With r2SCAN, we obtain for an ErPt3Ga2(0001) slab (No. 194) an E_vac − EF of 4.71 eV.
Calculations on a RuSbTe(100) slab (No. 62) with r2SCAN yield an E_vac − EF of 4.71 eV.
With r2SCAN, we obtain for an IrGe2(001) slab (No. 10) an E_vac − EF of 4.21 eV.
Calculations on the (21-30) surface of YRh5 (P6/mmm) with r2SCAN yield an E_vac − EF of 4.08 eV.
Calculations on the (10-14) surface of YO (R-3m) with r2SCAN+rVV10 yield an E_vac − EF of 3.85 eV.
Calculations on a LiMg2Pd(111) slab (No. 225) with r2SCAN yield an E_vac − EF of 3.09 eV.
Calculations on an Ir2CuB(10-11) slab (No. 194) with r2SCAN yield an E_vac − EF of 5.26 eV.
Calculations on a TiCo5(113) slab (No. 123) with r2SCAN yield an E_vac − EF of 4.91 eV.